Simulation summary

Crystal; Case; Theory; Remark; Result
reaction Ru(PhEt)(chd)* → Ru(cyclo[CH2CHCHCHCHCH])(PhEt)* + H* on Ru(0001) precovered with 10.1 H per nm²; 1.59 nm² cell, PhEt: ethylbenzene, chd: 1,3-cyclohexadiene; RPBE//rev-vdW-DF2; "the search may have missed a lower arrangement of the layer; the reactant is unbound in this method, so this means little"; activation energy from the adsorbed reactant 0.71 eV
elementary step CH3NC(CH3)NCH* → CH3NC(CH3)NC* + H* at the Al/Ni-terminated (110) surface of NiAl; -; optB88-vdW//rev-vdW-DF2; the same calculation in rev-vdW-DF2 missed its lab check; activation energy from the adsorbed reactant 0.93 eV
transformation of surface-bound Ta(NH3)F5 into surface-bound Ta(NH2)(HF)F4 on the nitrogen-terminated (10-11) face of epsilon-TaN; -; r²SCAN+rVV10//rev-vdW-DF2; "the same calculation in rev-vdW-DF2 missed its lab check; the barrier may be far too high, as the path may not begin at the reactant's lowest pose; only an estimate, as no saddle converged"; activation energy from the adsorbed reactant 2.68 eV
the reaction AlH(CH3)2F* → AlH(CH3)F* + CH3* on Al-terminated Al3Ti(110); -; r²SCAN+rVV10//rev-vdW-DF2; the same calculation in rev-vdW-DF2 missed its lab check; activation energy from the adsorbed reactant 0.11 eV
*SiHF → *SiF + *H over Mo(110); -; r²SCAN+rVV10//rev-vdW-DF2; the same calculation in rev-vdW-DF2 missed its lab check; activation energy from the adsorbed reactant 0.14 eV
dissociation of adsorbed C2H6 into adsorbed C2H5 and an adsorbed H atom on Al-terminated γ-TiAl(110); -; r²SCAN+rVV10//rev-vdW-DF2; "the same calculation in rev-vdW-DF2 missed its lab check; the slab's lower magnetic state isn't used"; "activation energy from the adsorbed reactant 1.48 eV; apparent activation energy relative to the gas-phase reactant 1.30 eV"
reaction SiH2I2* → SiH2I* + I* on Si-terminated PtSi(011) (axes b < a < c) precovered with 3.8 CH2CHCH2 per nm²; simulation cell of 1.58 nm² in the surface plane; optB88-vdW//rev-vdW-DF2; "the same calculation in rev-vdW-DF2 missed its lab check on clean surfaces' barriers; the barrier may be too high, as the path starts above the reactants' lowest state"; "activation energy from the adsorbed reactant 0.84 eV; activation barrier for the back reaction starting from separately adsorbed products 1.87 eV; apparent activation energy relative to the gas-phase reactant 0.14 eV"
reaction Al(CH3CH(CH2)CH3)(Cp)* → Al(CH3CH(CH2)CH3)* + (Cp)* on Al-terminated Al3Ta(110); -; r²SCAN+rVV10//rev-vdW-DF2; the same calculation in rev-vdW-DF2 missed its lab check; activation energy from the adsorbed reactant 0.62 eV
SiF3CH3* → CH3* + SiF3* step on ruthenium/silicon-terminated CsCl-type RuSi(110); -; r²SCAN+rVV10//rev-vdW-DF2; "the same calculation in rev-vdW-DF2 missed its lab check; DFT didn't follow the whole path"; "activation energy from the adsorbed reactant 1.14 eV; apparent activation energy relative to the gas-phase reactant 0.79 eV"
the reaction CH3CH* → CH3* + CH* on Pt(111); -; RPBE//rev-vdW-DF2; -; activation energy from the adsorbed reactant 1.26 eV
SiI4_ads → SiI3_ads + I_ads on silicon-terminated NbSi2(10-12); -; rev-vdW-DF2; "this method missed its lab check; it probably has a faster way to split"; "activation energy from the adsorbed reactant 0.16 eV; apparent activation energy relative to the gas-phase reactant -0.78 eV"
reaction Ti(CH3CH(CH3)O)N* → TiN* + CH3CH(CH3)O* on N/Ti-terminated TiN(100); -; r²SCAN+rVV10//rev-vdW-DF2; the same calculation in rev-vdW-DF2 missed its lab check; activation energy from the adsorbed reactant 1.75 eV
the reaction SiI2OC(CH3)(CHC(CH3)(O))* → SiIOC(CH3)(CHC(CH3)(O))* + I* on Si-terminated NiSi2(111); -; RPBE//rev-vdW-DF2; -; activation energy from the adsorbed reactant 0.61 eV
dissociation of adsorbed Rh(cyclo[CCHCHCHCH])(CO)2 into Rh(CO)2* and cyclo[CCHCHCHCH]* on Rh(211); -; rev-vdW-DF2; "this method missed its lab check; the saddle has no imaginary mode on a rigid slab; the barrier may be too low, as DFT didn't follow the whole path"; activation energy from the adsorbed reactant 0.76 eV
elementary step CoH(PF3)3* → Co(PF3)3* + H* at the Co/Si-terminated (100) surface of CoSi; -; rev-vdW-DF2; this method missed its lab check; activation energy from the adsorbed reactant 0.25 eV
reaction MoHCp2* → MoCp2* + H* on Mo/Si-terminated tetragonal MoSi2(110); -; optB88-vdW//rev-vdW-DF2; the same calculation in rev-vdW-DF2 missed its lab check; activation energy from the adsorbed reactant 0.55 eV
reaction Ti(N(CH3)2)* → Ti(CH3NCH2)* + H* on Si/Ti-terminated C54-TiSi2(131) (axes a < b < c); -; rev-vdW-DF2; "this method missed its lab check; the barrier may be too low, as DFT didn't follow the whole path"; activation energy from the adsorbed reactant 0.58 eV
the reaction Al(N(CH3)2)Cl* → AlCl* + N(CH3)2* on Al-terminated RuAl(100); -; rev-vdW-DF2; this method missed its lab check; activation energy from the adsorbed reactant 1.05 eV
CHCHC* dissociation into CHC* and CH* on Ni(111); -; optB88-vdW//rev-vdW-DF2; the same calculation in rev-vdW-DF2 missed its lab check; activation energy from the adsorbed reactant 0.97 eV
*CCN → *C2 + *N over Ir(211); -; rev-vdW-DF2; this method missed its lab check; activation energy from the adsorbed reactant 1.49 eV
CH2NH_ads → CH2N_ads + H_ads on silicon-terminated Mo3Si(110); -; optB88-vdW//rev-vdW-DF2; the same calculation in rev-vdW-DF2 missed its lab check; "activation energy from the adsorbed reactant 1.34 eV; apparent activation energy relative to the gas-phase reactant -0.32 eV"
W(C2H4)(a) → W(a) + C2H4(a) on the (110) face of tungsten; -; rev-vdW-DF2; this method missed its lab check; activation energy from the adsorbed reactant 0.40 eV
reaction CpH* → (Cp)* + H* on Ni/Si-terminated NiSi(010) (axes b < a < c); -; optB88-vdW//rev-vdW-DF2; the same calculation in rev-vdW-DF2 missed its lab check; "activation energy from the adsorbed reactant 0.94 eV; apparent activation energy relative to the gas-phase reactant -1.28 eV"
the reaction Sc(CH3C(O)CHC(CH2)O)(acac)2* → Sc(acac)2* + CH3C(O)CHC(CH2)O* on Al/Sc-terminated Al3Sc(111); acac: acetylacetonate; rev-vdW-DF2; this method missed its lab check; activation energy from the adsorbed reactant 0.75 eV